First-principles data

* Cu7MgS5Se3 [P3m1, #156]: PBEsol D(E) averaged from about 0.4 eV below to about 0.4 eV above EF 0.738 states/eV per atom
* Cu3Au-type InNi3, +4.5% [001]/[110] shear strain: PBEsol+DMFT largest persistent d-electron local moment in the paramagnet 0.197 Bohr magnetons, maximum equal-time d-shell moment 1.000 Bohr magnetons, mass enhancement m*/m 1.888
* Ta7PbO9 [P4/mmm, #123]: HSEsol bulk modulus B 254 GPa
* lithium gallium ditelluride (LiGaTe2) [I4/mcm, #140]: PBEsol ΔHf -0.5 eV atom⁻¹